DFT results

crystal, symmetry, functional, formation enthalpy [eV per atom]
monoclinic Bi(BF4)F2, Cm, r2SCAN+rVV10, -2.8